DFT results

[r²SCAN] HfTiNi2Ge4 (hafnium titanium nickel germanide) [P4mm, tetragonal], Ni_{Hf}^0, 32-atom cell: electronic DOS in a window of about ±0.4 eV centered on the Fermi energy = 0.596 states/eV per atom
[r²SCAN] Ag3Cu3Pt [Cmcm]: avg. distance from Pt to its 8 NNs = 2.673 Å
[GGA-PBEsol] MgY3Ir2 [P4/mmm], (101) surface, 9.9 Å film: E_vac − EF = 3.57 eV
[HSE] Y-Lu-Ru-Ni compound Y5LuRu4Ni2 [I4/mmm, tetragonal]: calculated band gap = 0.00 eV